First-principles data

rhombohedral LaAg2Zn (11-20) surface [R-3m], 11.4 Å film by DFT (LDA) -> work function 3.94 eV
orthorhombic WRh5 (010) surface [Amm2], 6.8 Å film by DFT (r2SCAN) -> surface energy 2.87 J/m²